First-principles data

Task: estimate the DD-RSH-CAM result for Ca on Zr's site in Pb2ZrTiO6 (R3m) (remark: this charge state isn't settled).
Answer: nearest-neighbour distance d<sub>NN</sub> of Ca (neighbour: O), charge +2 2.21 Å, Ca dopant offset from the lattice site at q = +2 0.09 Å, nearest-neighbour distance d<sub>NN</sub> of Ca (neighbour: O), charge +1 2.15 Å, Ca dopant offset from the lattice site at q = +1 0.19 Å, nearest-neighbour distance d<sub>NN</sub> of Ca (neighbour: O), charge -2 2.18 Å and Ca dopant offset from the lattice site at q = -2 0.08 Å